First-principles data

At the transition-state theory on optB88-vdW//r²SCAN+rVV10 (no better than guessing on published processes) level, the initial uptake of MoCl5 after the inhibitor tris(dimethylamino)(methyl)silane (100 Pa; a full layer wherever it stays) on clean (110) surface of molybdenum in comparison with amorphous SiO2 bearing 4.1 OH per square nanometer (P_prec = 10 Pa) (remark: r2SCAN+rVV10 missed its lab check on sticking probabilities; first steps on ideal surfaces, not a film's selectivity; one patch of a glass that a learned potential made; the limits are for a further step that takes 1 s or no time; the slab has a lower form; this approach missed its lab check on selectivity; uptake on Mo(110) may be too high; uptake on SiO2 is rough) shows a lower limit of log10 of the uptake-rate ratio Mo(110)/SiO2 at 400 °C of 0.6 and an upper limit of log10(R_Mo(110)/R_SiO2) for uptake at 400 °C of 2.5.
According to r2SCAN meta-GGA, a Zn atom (bonded to 5 O; 3.58 Å from the defect) at interstitial H (charge +1; as a hydroxyl; nearest metals Zn at 2.5 Å, In at 2.6 Å, Ga at 3.0 Å, In at 3.0 Å and In at 3.2 Å) in amorphous-phase InGaZnO4 (remark: such values missed their lab check; a learned potential made the glass; includes a lasting rearrangement of the glass) has a nuclear quadrupole coupling constant C_Q of ⁶⁷Zn of 21.8 MHz and a quadrupolar asymmetry of 0.59.
At the B2GP-PLYP-D3(BJ)//ωB97X-D3(BJ) level, cleavage of the SOF2–F bond in gas-phase SOF3 (remark: not checked against measurements) shows a BDE(0 K) of 0.87 eV.
At the B3LYP-D4/C-PCM with 12 explicit outer waters level, C2H6NO2⁺ dissolved in water (singlet, protonated at amine N and carboxyl O; ligand, in any protonation state: glycinate) (remark: a structure keeps a stray imaginary mode) shows a mean number of hydrogen bonds accepted from the solute by outer-shell water molecules of 4 and an avg. no. of H-bonds accepted from outer H₂O of 2.